Simulation summary

transition-state theory on rev-vdW-DF2//r²SCAN+rVV10 gives the reaction F* + aniline → NHPh* + HF on TiN(111), with a full layer of F in the places of the next N (0.93 nm² cell, gas at 10 Pa) (remark: not checked against measurements) an Arrhenius activation energy of the gaseous product's desorption step, 250 °C of 0.13 eV and a log10(k_des/s⁻¹) of the gaseous product at 250 °C of 13.0.

HSE06 on r²SCAN geometries predicts that an O atom (bonded to 4 In; 3.07 Å from the defect) at interstitial H (charge -1; as a hydroxyl; nearest metals In at 2.2 Å, Zn at 2.4 Å, Zn at 2.5 Å, In at 2.5 Å and In at 2.9 Å) in a-In–Ga–Zn–O with cation ratio In:Ga:Zn = 5:1:6 (remark: such values missed their lab check; a learned potential made the glass; metals trap two of the electrons, and in HSE06 such forms are almost never as stable as charge +1; includes a lasting rearrangement of the glass) has a ¹⁷O quadrupolar coupling constant C_Q of 2.33 MHz.

harmonic transition-state theory on rev-vdW-DF2 gives the reaction Mo(CH2CHCH2)* + O* → Mo* + CH2CH(CH2)O* on Mo(111) (remark: this method missed its lab check on barriers; the saddle has no imaginary mode on a rigid slab; the saddle is only one stage's, and another may be higher; DFT didn't follow the whole path) a log10 of the forward rate constant in s⁻¹ at 200 °C, per site at unit coverages of -10.2, a log10 of the forward rate constant in s⁻¹ at 300 °C, per site at unit coverages of -6.3, a log10 of the forward rate constant in s⁻¹ at 400 °C, per site at unit coverages of -3.6 and a common logarithm of the rate constant of the back reaction in s⁻¹ per site, at 300 °C and unit coverages of 7.3.

rev-vdW-DF2//r²SCAN+rVV10 gives the ligand transfer F* + AlCl(CH3)2 → Cl* + AlF(CH3)2, which hands Cl to a top Al atom (originally bonded to 2 O and 2 F) on amorphous Al2O3 with 7.2 F/nm² (1.11 nm^2 surface supercell) (remark: not checked against measurements; one patch of a glass that a learned potential made; the surface is metastable, as it has a lower form) an adsorption energy of the reactant in the initial state, negative when bound of -1.71 eV, an E_rxn, isolated reactants to isolated products of 0.00 eV, an energy change from the separated reactants to the products as adsorbed, desorption not included of -1.03 eV and an E_des(product) of 1.03 eV.

r²SCAN ΔSCF on r²SCAN+rVV10 geometries predicts that an O atom (bonded to C and Hf; one of 3 alike) of intact adsorbed Hf(OMe)4 on non-crystalline SiO2 carrying 4.1 OH per nm² of surface (adsorption density 0.69 nm⁻²) (remark: its lab check passed, but had no case like this; one small patch, and a learned potential made the glass; the surface is metastable, as it has a lower form) has an O 1s core ionization energy (relative to the vacuum level of the surface with no adsorbate, calibrated using one experimental peak) of 536.79 eV, an O 1s core-level shift with respect to the substrate line of -1.42 eV, a ΔBE_initial(O 1s) vs. substrate peak of -0.74 eV and an O 1s final-state shift vs. the substrate line of -0.68 eV.

r²SCAN ΔSCF on HSE06 geometries gives a C atom (bonded to 1 C at 1.30 Å and 2 Si at 1.83 Å; bonded to the added C; 6.1 Å into the 4H-SiC from the interface at the C face (000-1) of 4H-SiC) at interstitial C (charge +1; spin moment 1 μB; 5.3 Å into the 4H-SiC from the interface at the C face (000-1) of 4H-SiC) in a stack of SiO2 on the polar faces of 4H-SiC (remark: atoms' shifts narrowly missed their lab check; one small model of the interface; the mean of any spin-split line; includes a move of the unpaired electrons, which photoemission may not show) a C 1s chemical shift relative to the same atom in the absence of the defect of 1.01 eV.

HSE06 gives a Sn atom occupying a Zn lattice site (Sn_Zn) in wurtzite OZn (q = +2) a Sn self-force constant along the softest principal axis of 25.8 eV/Å², an on-site force constant of Sn along the intermediate principal axis of 30.1 eV/Å² and a Sn self-force constant along the stiffest principal axis of 30.1 eV/Å².

LAK on r²SCAN geometries predicts that an O atom (bonded to 1 In, 1 Ga and 2 Zn at 1.89 to 2.18 Å) in a-In–Ga–Zn–O with cation ratio In:Ga:Zn = 1:1:2 (defect-free quenched configuration #4) (remark: such values missed their lab check; a learned potential made the glass) has a ¹⁷O quadrupolar coupling constant C_Q of 1.85 MHz.